First-principles data

## FePtSb₆ (space group No. 12)
HSE results
calculated VBM–CBM gap: 0.5 eV

## PbGa₂I₂Br₂ (space group No. 12)
r²SCAN+rVV10 results
hole DOS mass m_dh: 1.9 m_0
effective density of states for holes at T = 300 K: 6.6e+19 cm⁻³
splitting of the top two valence bands: 0.29 eV

## VNi₂Ir (space group No. 119)
r²SCAN results
volume-specific absorption cross-section σ_abs/V of a small sphere in H₂O (400–700 nm): 5.8 μm²/μm³
volume-specific absorption cross-section σ_abs/V of a small sphere in H₂O (700–1350 nm): 2.8 μm²/μm³

## SrNi₂(PO₄)₂·2H₂O (space group No. 12)
r²SCAN+U results
largest sphere-integrated spin magnetisation: 1.72 μB
energy of the most stable non-altermagnetic spin configuration with respect to the most stable altermagnetic one: -4.8 meV per magnetic atom

## AgZnSb (space group No. 12)
r²SCAN results
DOS at E_F with SOC: 0.11 per eV per atom

## RaMnO2Br (space group Cmcm)
r²SCAN+U results
ΔE_hull: 0.0 meV per atom
D_calc: 5.53 g/cm3
formation energy E_f calculated with spin–orbit coupling (SOC): -2.404 eV atom⁻¹

## Cs₄AmO₄ (space group No. 12)
r²SCAN results
magnetization M: 0.6 μB/atom

## TlTi2F7 (space group Cmmm)
r²SCAN+U results
DOS effective mass m_d* of the conduction band: 13 m_0
effective conduction band density of states (300 K): 1.2e+21 cm⁻³
gap to the next-higher conduction band in the same spin channel: 0.01 eV
effective mass of holes: 24 m_0
hole DOS mass m_dh: 22 m_0
effective density of states for holes at T = 300 K: 2.5e+21 cm⁻³

## Nb₆Mo₅Fe (space group No. 71)
r²SCAN results
number of electrons in occupied 4d states per Nb atom: 4.2
DOS-weighted average of E − E_F over occupied Nb 4d states: -2.21 eV
number of electrons in occupied 4d states per Mo atom: 5.3
DOS-weighted average of E − E_F over occupied Mo 4d states: -2.10 eV
number of electrons in occupied 3d states per Fe atom: 6.7
DOS-weighted average of E − E_F over occupied Fe 3d states: -2.19 eV

## indium(III) selenide (In₂Se₃) (space group No. 164)
GW (G0W0 from HSE06) results
calculated smallest direct gap: 1.60 eV
spectral weight of the quasiparticle peak at the VBM: 0.77
quasiparticle weight at the conduction band minimum: 0.80
calculated fundamental gap including spin–orbit effects: 0.92 eV
calculated E_g^dir (with SOC): 1.57 eV
observed: In2Se3 (phase not stated): smallest direct gap = 1.42 eV (direct); In2Se3 (α): band gap = 1.2 eV

## Pb₄O₂(SO₄)(OH)₂ (space group No. 2)
HSE results
calculated smallest direct gap: 4.04 eV
calculated fundamental gap including spin–orbit effects: 3.60 eV
calculated E_g^dir (with SOC): 3.88 eV

## TmPaSe₄ (space group No. 12)
r²SCAN+rVV10 results
electron effective mass m*: 7.00 m_0